Simulation summary

FeInIrO6 in P-31c by r2SCAN+U → bulk modulus B_0 178 GPa
LiIn₂TiCl₆ in P-1, triclinic by HSE06 hybrid DFT → largest unsigned sphere-projected magnetic moment among titanium sites 0.82 μB
Y2MgNi2 in P4/mbm by r2SCAN meta-GGA (remark: metallic, and in good metals electrons carry most of the heat) → K/μ 2.58, P-wave velocity V_P 4.61 km/s, transverse speed of sound 2.33 km/s, mean sound speed 2.61 km/s, Debye temperature 286 K, minimum lattice thermal conductivity 0.70 W/mK
KCeCl₅ in C2/c, monoclinic by r2SCAN+rVV10 → 3p orbital population per K atom (occupied states) 6.0, mean energy of the filled potassium 3p states measured from the valence band edge -11.32 eV, 5d orbital population per Ce atom (occupied states) 2.0, 4f orbital population per Ce atom (occupied states) 1.0, mean energy of the filled cerium 4f states measured from the valence band edge -0.76 eV, 3p orbital population per Cl atom (occupied states) 5.4
PbCu3TeO7 in Pnma by r2SCAN+U → d_NN(Cu–O) 1.88 angstrom, d_NN(Te–O) 1.88 angstrom, d_NN(Pb–O) 2.41 angstrom
Zn₇Ga in I4/mmm, tetragonal by r2SCAN meta-GGA → DOS at E_F 0.28 per eV per atom
ordered CsMg₀.₅Zn₁.₅F₆ in R-3m, rhombohedral by r2SCAN meta-GGA → ΔH_f -2.67 eV atom⁻¹
CoNi2Pt in P4/mmm by r2SCAN meta-GGA → imaginary part of the interband dielectric function at 3 eV 15, imaginary part of the interband dielectric function at 5 eV 5.8
TmMoO₄Br in P-1, triclinic by r2SCAN meta-GGA → ΔH_f -2.66 eV atom⁻¹
MnPd₈Pt₂ in C2/m, monoclinic by r2SCAN meta-GGA → m(Mn) 4.19 μB, m(Pt) 0.29 μB
HfIrCuIn in F-43m, cubic by r2SCAN meta-GGA → perceptual lightness L* 68, redness (a*) 9, CIELAB b* -12, chroma in the CIE L*a*b* colour space 16
Eu(NH₃)(BH₄)₂ in Pnma, orthorhombic by r2SCAN meta-GGA → saturation magnetisation μ_0M_s 0.63 T